When the (10-10) surface plane of Li2Te (lithium telluride) (P63/mmc, #194) is calculated with r2SCAN (remark: perhaps lowered by a distortion), the surface energy is 0.2 J/m².

We ran r2SCAN on the (110) surface plane of ZrCd7 (Fm-3m, #225) and found that its surface energy is 0.8 J/m².

When MnAu7 (I4/mmm) is calculated with r2SCAN, the bulk modulus is 147 GPa.

When FeCoAl (P3m1) is calculated with r2SCAN, the largest atomic moment is 2.81 μB, the magnetisation is 1.10 T, the size of the spin polarisation at Fermi level is 38 % and the lead of parallel spins over the best other order is 11 meV per magnetic atom.